gaseous Mg(allyl), name: (allyl)magnesium | ωB97M-V//ωB97X-D3(BJ) (remark: not checked against measurements) | ionization energy without geometry relaxation 6.71 eV | adiabatic IE 6.52 eV | vertical electron affinity 0.91 eV | adiabatic electron affinity (AEA) 1.10 eV | VDE of the anion 1.70 eV
gaseous CuF, name: copper monofluoride | r²SCAN-D4//ωB97X-D3(BJ) (remark: the double hybrid and the other functionals disagree) | ionization energy without geometry relaxation 10.37 eV
gaseous RhH(CO)4, name: tetracarbonylhydridorhodium | r²SCAN-D4//ωB97X-D3(BJ) (remark: not checked against measurements) | ionization energy without geometry relaxation 9.09 eV | adiabatic IE 8.32 eV | adiabatic electron affinity (anion optimises to a rearranged structure) 0.92 eV | VDE (rearranged anion) 2.03 eV
gaseous AlClBr, name: bromochloroaluminium | CCSD(T)//ωB97X-D3(BJ) (remark: not checked against measurements) | ionization energy without geometry relaxation 8.62 eV | vertical electron affinity 1.93 eV | adiabatic electron affinity (AEA) 2.43 eV | VDE of the anion 2.95 eV
gaseous BH(OMe)2, name: dimethoxyborane | ωB97M-V//ωB97X-D3(BJ) (remark: not checked against measurements) | ionization energy without geometry relaxation 10.69 eV | adiabatic IE 10.23 eV
gaseous CHF=CF, name: 1,2-difluorovinyl radical | B2GP-PLYP-D3(BJ)//ωB97X-D3(BJ) (remark: not checked against measurements) | ionization energy without geometry relaxation 10.49 eV | vertical electron affinity 1.24 eV | VDE of the anion 2.67 eV
gaseous NiS, name: nickel monosulfide | PBE0-D3(BJ)//ωB97X-D3(BJ) (remark: not checked against measurements) | ionization energy without geometry relaxation 8.63 eV | adiabatic IE 8.61 eV
gaseous BCl2(OMe), name: dichloro(methoxy)borane | CCSD(T)//ωB97X-D3(BJ) (remark: not checked against measurements) | ionization energy without geometry relaxation 11.59 eV | adiabatic IE 11.09 eV